First-principles data

We ran r2SCAN+U on Ra2CoB6O12 [R-3] and found that its per-atom electron population of the occupied Co(3d) states is 7.2, its centre of gravity of the occupied Co 3d states with respect to the top of the valence band is -2.17 eV, its per-atom electron population of the occupied B(2p) states is 1.1, its centre of gravity of the occupied B 2p states with respect to the top of the valence band is -5.94 eV, its per-atom electron population of the occupied O(2p) states is 5.0 and its centre of gravity of the occupied O 2p states with respect to the top of the valence band is -3.90 eV. When Dy2CoGe2 [C2/m] is calculated with r2SCAN, the per-atom electron population of the occupied Ge(4p) states is 3.0 and the centre of gravity of the occupied Ge 4p states with respect to the Fermi energy is -2.83 eV. When Hf3Zr2Ge4 [P21/c] is calculated with r2SCAN, the per-atom electron population of the occupied Ge(4p) states is 3.0 and the centre of gravity of the occupied Ge 4p states with respect to the Fermi energy is -3.13 eV. We ran r2SCAN on Mg4RuIrSn2 [P-6m2] and found that its per-atom electron population of the occupied Sn(5p) states is 3.3 and its centre of gravity of the occupied Sn 5p states with respect to the Fermi energy is -3.19 eV. When YAg3Ga3 [P21/m] is calculated with r2SCAN, the per-atom electron population of the occupied Ga(4p) states is 2.4 and the centre of gravity of the occupied Ga 4p states with respect to the Fermi energy is -3.49 eV. We ran r2SCAN+rVV10 on La4Bi2SbP [P2/m] and found that its per-atom electron population of the occupied La(5d) states is 1.9, its per-atom electron population of the occupied La(4f) states is 0.2, its centre of gravity of the occupied La 4f states with respect to the Fermi energy is -1.20 eV, its per-atom electron population of the occupied Bi(6s) states is 1.6, its centre of gravity of the occupied Bi 6s states with respect to the Fermi energy is -10.08 eV and its per-atom electron population of the occupied Bi(6p) states is 3.7. When C5H4O3 [P212121] is calculated with r2SCAN+rVV10, the per-atom electron population of the occupied C(2p) states is 2.5, the centre of gravity of the occupied C 2p states with respect to the top of the valence band is -4.45 eV, the per-atom electron population of the occupied H(1s) states is 0.7, the centre of gravity of the occupied H 1s states with respect to the top of the valence band is -4.83 eV, the per-atom electron population of the occupied O(2p) states is 4.5 and the centre of gravity of the occupied O 2p states with respect to the top of the valence band is -3.41 eV. When Cs2ZnRu(CN)6 [Fm-3m] is calculated with r2SCAN, the per-atom electron population of the occupied Cs(5p) states is 6.0, the centre of gravity of the occupied Cs 5p states with respect to the top of the valence band is -7.62 eV, the per-atom electron population of the occupied Zn(3d) states is 9.9, the centre of gravity of the occupied Zn 3d states with respect to the top of the valence band is -4.42 eV, the per-atom electron population of the occupied Ru(4d) states is 7.0 and the centre of gravity of the occupied Ru 4d states with respect to the top of the valence band is -2.07 eV.